Computed values

Within r2SCAN+rVV10, the etch step (*Ge)(*GeH)GeF2 + HCl(g) → (*GeH)GeClF2 + *GeH (HCl breaking the Ge-Ge back bond; once the site has reacted with 1 HF) on Ge(110), with one H on each top Ge atom (1.36 nm² cell) is found to have a newly formed Ge–Cl bond distance in the product state of 2.16 Å and a newly formed Ge–H bond distance in the product state of 1.54 Å.